First-principles data

DFT-r2SCAN gives La₂Mg₆Sn₃ (#189) an interband ε2 (3 eV) of 16 and an interband ε2 (5 eV) of 5.4.

DFT-r2SCAN gives YNi2GeSi (I4mm) an interband ε2 (3 eV) of 10 and an interband ε2 (5 eV) of 8.4.